DFT results

Crystal & Space group & Case & Method & Integrated spin magnetization in the atom's Voronoi volume [electrons] & Site-projected net spin of p character (PAW sphere) [electrons] & d-projected spin magnetization within the atom's PAW sphere [electrons] & f-orbital spin population in the atom's PAW sphere [electrons] \\
\hline
monoclinic HfO2 & P21/c & C on O's site next to Y on Hf's site, charge +2, spin 1/2, on the O site with 3 Hf at a mean 2.08 Å, about C1 symmetry, nucleus: Y with 6 O at 2.14 to 2.29 Å and 1 C at 2.66 Å, part of the defect, 2.66 Å from the atom with the most spin & hybrid DFT (HSE06) & -0.001 & -0.001 & -0.001 & 0.001 \\